Simulation summary

Formula & Space group & System & Method & Remark & Formation energy from the elements [eV/atom] & lab value \\
\hline
trigonal InBN$_2$ & P3m1, trigonal & - & SevenNet-l3i5 (machine-learned potential) & - & 0.13 & - \\
W3MoO12 & P4mm & - & PBEsol & - & -2.15 & - \\
rhombohedral BiSbSeTe$_2$ & R3m, rhombohedral & - & r2SCAN+D3(BJ) & - & -0.27 & - \\
tetragonal NaLi$_2$CuZrSe$_4$ & P$\bar{4}$2m, tetragonal & - & rVV10 & doubtful: it includes the strain energy of another functional's geometry & -1.02 & - \\
trigonal CdPb$_2$SeTe$_2$ & P3m1, trigonal & - & PBE & - & -0.34 & - \\
rhombohedral Pd$_5$SiSn & R3m, rhombohedral & - & PBEsol & doubtful: it includes the strain energy of another functional's geometry & -0.34 & - \\
YCo4B & P6/mmm & spins ferromagnetic & WC & - & -0.33 & - \\
hexagonal tungsten mononitride & P6$_3$mc, hexagonal & - & PET-OMAD-S (machine-learned potential) & - & -0.39 & WN (δ, WC-type, P-6m2): formation enthalpy -24.5 kJ/mol (298 K) \\
hexagonal Na$_2$NI & P$\bar{6}$m2, hexagonal & - & LDA & - & -0.88 & - \\
rhombohedral Pr$_4$Mn$_3$B$_6$ & R$\bar{3}$m, rhombohedral & - & PBE & - & -0.28 & - \\
L12 Fe$_3$Ni & - & - & r2SCAN+rVV10 & doubtful: it includes the strain energy of another functional's geometry & 0.08 & - \\
tetragonal Rb$_3$MgCo$_2$F$_9$ & P4/mmm, tetragonal & - & PBE+U & - & -2.92 & - \\
hexagonal WTaTe$_4$ & P$\bar{6}$m2, hexagonal & - & LDA & doubtful: it includes the strain energy of another functional's geometry & -0.16 & - \\
AlGaNAs & P1 & - & PBEsol & - & -0.32 & - \\
C15 MgCu$_2$ & - & - & PBEsol & - & -0.14 & formation enthalpy -35 kJ/mol, or -0.121 eV/atom (C15) \\
tetragonal HfSi$_4$C$_5$ & I$\bar{4}$, tetragonal & - & PBE & doubtful: it includes the strain energy of another functional's geometry & -0.12 & - \\
TaW3Se5Te3 & Pm & - & LDA & doubtful: it includes the strain energy of another functional's geometry & -0.37 & - \\
orthorhombic MoNbSe$_4$ & Cmmm, orthorhombic & - & PBE & - & -0.44 & - \\
monoclinic PbSnCl$_4$ & C2/m, monoclinic & - & WC & doubtful: it includes the strain energy of another functional's geometry & -1.06 & - \\
tetragonal K$_2$PbCdCl$_6$ & P4/mmm, tetragonal & - & SevenNet-l3i5 (machine-learned potential) & - & -1.45 & - \\
tetragonal sodium bismuth disulfide & I4$_1$/amd, tetragonal & - & PBE+D3(BJ) & - & -0.88 & - \\
Co2PtNi & Cmmm & - & PET-OMat-S (machine-learned potential) & - & -0.03 & - \\
orthorhombic Ta$_3$WSe$_8$ & Imm2, orthorhombic & - & PBE & doubtful: it includes the strain energy of another functional's geometry & -0.74 & - \\
orthorhombic LiAuTe & Fddd, orthorhombic & - & PBE & - & -0.52 & - \\
trigonal InGa$_2$N$_2$Bi & P3m1, trigonal & - & PET-OMAD-S (machine-learned potential) & - & -0.06 & - \\
orthorhombic dimagnesium silicate & Pbam, orthorhombic & - & r²SCAN & - & -2.96 & Mg2SiO4 (forsterite, Pnma): formation enthalpy -2175.7 kJ/mol, or -3.2214 eV/atom (298 K) \\
monoclinic Sn$_2$Pb$_3$SSe$_4$ & Cm, monoclinic & - & LDA & - & -0.57 & - \\
hexagonal SiSn & P6$_3$/mmc, hexagonal & - & PBE & - & 0.40 & - \\
orthorhombic NbZrTa$_2$Si$_8$ & Amm2, orthorhombic & - & PW91 & doubtful: it includes the strain energy of another functional's geometry & -0.36 & - \\
trigonal SnSi$_2$ & P3m1, trigonal & - & MACE-MPA-0 (machine-learned potential) & - & 0.14 & - \\
monoclinic lanthanum orthoniobate & P2$_1$, monoclinic & - & PBEsol & - & -3.13 & - \\
hexagonal HfNi$_2$Sb & P6$_3$/mmc, hexagonal & - & LDA & doubtful: it includes the strain energy of another functional's geometry & -0.60 & - \\